Calculated properties

Formula & Symmetry & Theory & Remark & Result \\
\hline
trigonal HgCdTe2 & P3m1 & r2SCAN+rVV10 shifted to the HSE06 gap & - & calculated onset above band gap 0.05 eV; onset of direct absorption at 10 per μm 2.07 eV; direct absorption at 589 nm 11 per μm; efficiency of an ideal solar cell 0.5 μm thick by direct absorption 18.7 % \\
orthorhombic NaCrU2O8 & Cmmm & r2SCAN+U & - & electron density of states mass 13 m_e; effective density of conduction states at 300 K 1.1e+21 per cm³; distance to the next conduction band of its spin 0.00 eV; distance to the conduction bottom of the other spin 0.03 eV; hole mass 3.0 m_e; hole density of states mass 1.9 m_e \\
orthorhombic Sr2AgF6 & Cmce & r2SCAN shifted to the HSE06 gap & - & refractive index at 589 nm (along a) 1.59; refractive index at 589 nm (along b) 1.54; refractive index at 589 nm (along c) 1.54 \\
monoclinic Ba3Zn2Sb2As2 & C2/m & r2SCAN+rVV10 & - & bulk modulus 40 GPa \\
orthorhombic Fe2AlO2(BO3) & Pbam & r2SCAN+U & - & mean Bader basin volume (Fe) 9.3 Å³; mean Bader basin volume (Al) 3.3 Å³; mean Bader basin volume (B) 1.5 Å³; mean Bader basin volume (O) 12.3 Å³ \\
trigonal LiInAl2Cl8 & P-3m1 & r2SCAN+rVV10 & - & electrons per atom (filled shells, In 5s) 2.0; band centre from the valence band top (filled shells, In 5s) -1.37 eV; electrons per atom (filled shells, In 5p) 0.6; electrons per atom (filled shells, Al 3p) 1.4; electrons per atom (filled shells, Cl 3p) 5.5; band centre from the valence band top (filled shells, Cl 3p) -2.38 eV \\
orthorhombic Ta3CoRu2 & Cmmm & r2SCAN & - & states at the Fermi level per eV per atom of its element (Ta 5d) 0.77; states at the Fermi level per eV per atom of its element (Co 3d) 0.30; states at the Fermi level per eV per atom of its element (Ru 4d) 0.71 \\
orthorhombic Bi3SnO7 & C2221 & r2SCAN & - & electron density of states mass 5.8 m_e; effective density of conduction states at 300 K 3.5e+20 per cm³; distance to the next conduction band of its spin 0.00 eV; hole mass 4.9 m_e; hole density of states mass 7.2 m_e; effective density of valence states at 300 K 4.8e+20 per cm³ \\
hexagonal SrAuSb & P63/mmc & r2SCAN+rVV10 & - & states at Fermi level with spin-orbit coupling 0.03 per eV per atom \\
orthorhombic La5YAg6 & Cmmm & r2SCAN & - & mean Bader basin volume (La) 24.8 Å³; mean Bader basin volume (Y) 18.0 Å³; mean Bader basin volume (Ag) 30.5 Å³ \\
Sr3Bi2V3O14 & P-1 & r2SCAN & - & elastic constant (C45) 3.8 GPa; elastic constant (C46) -11.1 GPa; elastic constant (C56) 3.3 GPa \\
tetragonal Hf2ZrZn3 & P4/mmm & r2SCAN & metallic, and in good metals electrons carry most of the heat & bulk over shear modulus 2.24; longitudinal sound speed 4.42 km/s; transverse sound speed 2.34 km/s; mean sound speed 2.61 km/s; Debye temperature 298 K; minimum lattice thermal conductivity 0.74 W/(m K) \\
Ca2RhO4 & I41/acd & r2SCAN & - & electrons per atom (filled shells, Rh 4d) 6.9; band centre from the Fermi level (filled shells, Rh 4d) -3.59 eV; electrons per atom (filled shells, O 2p) 5.1; band centre from the Fermi level (filled shells, O 2p) -3.26 eV \\
tetragonal Y2AgAu & P4/mmm & r2SCAN & - & field gradient Vzz (Y) -0.03 ×10²¹ V/m²; field gradient Vzz (Ag) 1.64 ×10²¹ V/m²; field gradient's asymmetry (Ag) 0.00 \\
cubic ZrNiRuIn & F-43m & r2SCAN & - & plasma frequency 3.66 eV; rms Fermi velocity 3.67 ×10⁵ m/s; resistivity times mean free path 15.0 ×10⁻¹⁶ Ω m²; spin polarisation of current 52 % \\
triclinic K3RhO4 & P-1 & r2SCAN & - & electron mass (at 16° from [10−1]) 3.5 m_e; electron mass (at 13° from [1−11]) 5.8 m_e; electron mass (at 20° from [110]) 28 m_e \\
hexagonal ScNi2Ge & P63/mmc & r2SCAN & - & unscreened plasma energy of free electrons 4.62 eV; least unscreened plasma energy over polarisations 2.82 eV; lowest plasmon 15.58 eV; plasmonic quality −ε1/ε2 at 633 nm 0.04; sunlight absorbed by an opaque piece 45 %; daylight through a 10 nm film 36 % \\
HgPdS2 & C2/c & r2SCAN+rVV10 & - & field gradient Vzz (S) 5.79 ×10²¹ V/m²; field gradient's asymmetry (S) 0.29; quadrupole coupling size (S) 9.71 MHz; highest NQR line (S) 4.92 MHz \\
tetragonal CaZn2Sn2 & P4/nmm & r2SCAN & - & absorption of a small sphere in water (400 to 700 nm) 9.5 μm²/μm³; absorption of a small sphere in water (700 to 1350 nm) 5.5 μm²/μm³ \\
monoclinic WMoNiP3 & C2/m & r2SCAN & metallic, and in good metals electrons carry most of the heat & bulk over shear modulus 1.91; longitudinal sound speed 6.43 km/s; transverse sound speed 3.58 km/s; mean sound speed 3.98 km/s; Debye temperature 492 K; minimum lattice thermal conductivity 1.3 W/(m K) \\
tetragonal La2RhPd3Si4 & P-4m2 & r2SCAN & - & elastic constant (C11) 209 GPa; elastic constant (C12) 69.7 GPa; elastic constant (C13) 109 GPa; elastic constant (C33) 186 GPa; elastic constant (C44) 72.7 GPa; elastic constant (C66) 15.7 GPa \\
rhombohedral Cu3Se2 & R3m & r2SCAN & - & interband ε2 (3 eV) 3.5; interband ε2 (5 eV) 7.9 \\
tetragonal TaRhCu2 & I-4m2 & r2SCAN & - & interband ε2 (3 eV) 19; interband ε2 (5 eV) 11 \\
hexagonal Ba5Re3O15F & P63cm & r2SCAN & - & mean Bader charge (Ba) 1.68 e; mean Bader charge (Re) 2.97 e; mean Bader charge (O) -1.10 e; mean Bader charge (F) -0.87 e \\